DFT results

Crystal	Space group	System	Method	Remark	Result
amorphous In-Ga oxide (In:Ga = 3:1)	-	O atom (bonded to 2 In and 1 Ga; 3.75 Å from the defect) at interstitial H (charge -1; as a hydroxyl; nearest metals In at 2.6 Å, Ga at 2.8 Å, Ga at 2.8 Å, In at 2.9 Å and Ga at 3.0 Å)	LAK on r2SCAN geometries	such values missed their lab check; a learned potential made the glass; it may ionize in a larger cell; metals trap two of the electrons, and in HSE06 such forms are almost never as stable as charge +1	electric quadrupole coupling constant C_Q of the O-17 nucleus 4.71 MHz
InGaZnO4 (amorphous, quench rate = 270 K/ps)	-	O atom (bonded to 2 In and 3 Zn; to 1 In and 3 Zn without the defect; 1.83 Å from the defect) at interstitial H (charge -1; as a hydroxyl; nearest metals Zn at 2.2 Å, Zn at 2.3 Å, In at 2.5 Å, In at 2.6 Å and In at 2.7 Å)	DFT-r2SCAN	not checked against measurements; a learned potential made the glass; metals trap two of the electrons, and in HSE06 such forms are almost never as stable as charge +1; includes a lasting rearrangement of the glass; without the cell's charged background, about 0.2 eV higher per unit of positive charge; with the core hole its sign may differ	initial-state O 1s core-level binding energy shift relative to the O average in the defect-free film -0.38 eV; O 1s BE shift (initial state only, same atom, defective minus pristine) -0.09 eV
hybrid organosilica glass (SiCOH) with CH2 substituted for one in four bridging oxygens (simulation cell Si32C16O48H32)	-	reaction Si-O + HF → Si-F + H-O of one molecule with one Si-O bond, at the bond giving the lowest saddle point located	r2SCAN on r2SCAN+rVV10 geometries	barely checked against measurements; the glass is a bond-switching model; probably about 0.2 eV too low, to judge by coupled cluster on molecules	reaction barrier measured from the molecule's most stable state beside the bond 0.90 eV
an isolated pair of neutral Mo and Cs atoms	-	lowest electronic state found, relative to the separate atoms	scalar-relativistic r2SCAN	not checked against measurements	V(r = 0.8 Å) 653.8 eV; V(r = 0.9 Å) 418.4 eV; V(r = 1 Å) 276.2 eV; V(r = 1.1 Å) 184.6 eV; V(r = 1.2 Å) 124.2 eV; V(r = 1.3 Å) 84.37 eV
reaction RuF* → Ru* + F* on Ru(0001) precovered with 9.8 NH per nm²	-	in-plane cell area 1.02 nm²	harmonic transition-state theory on r2SCAN+rVV10//rev-vdW-DF2	the same calculation in rev-vdW-DF2 missed its lab check on clean surfaces' barriers; the barrier may be too high, as the path starts above the reactants' lowest state	log10 of the forward rate coefficient in s⁻¹ at 200 °C -3.5; log10 of the forward rate coefficient in s⁻¹ at 300 °C -0.7; log10 of the forward rate coefficient in s⁻¹ at 400 °C 1.3
amorphous In3GaZn2O8 capped with amorphous Al2O3	-	Ga atom (bonded to 6 O at 1.87 to 2.28 Å; 3.1 Å from the defect's centre; at the interface) at an O vacancy (charge 0; 2.8 Å into the amorphous In3GaZn2O8 from the interface) in a stack	PBEsol ΔSCF on HSE06 geometries	atoms' shifts narrowly missed their lab check; one small model of the interface; includes a wider rearrangement of the stack	Ga 2p binding energy shift arising from final-state effects, relative to the average line inside the amorphous In3GaZn2O8 in the absence of the defect 0.13 eV
a vacancy of Se beside a vacancy of Se in the same plane in free-standing monolayer GeSe (puckered)	-	-	DFT-HSE06	-	lowest-energy charge state for a mid-gap Fermi level 0.00 e; most positive stable charge state 1 e; most negative thermodynamically stable charge -2 e
α-Al2O3	R-3c	F at the O position paired with a H interstitial defect, charge +1, spin 1/2, about C1 symmetry, nucleus: O with 4 Al at 1.86 to 2.00 Å and 1 H at 2.00 Å, 2.0 Å from the atom with the most spin	r2SCAN on HSE06 geometries	this charge is never the stable one; in a test radical the isotropic part was over 25% off the all-electron value	¹⁷O isotropic hyperfine coupling constant -51.5 MHz; ¹⁷O anisotropic HFCC A_aniso (A∥ = A_iso + 2A_aniso) -12.7 MHz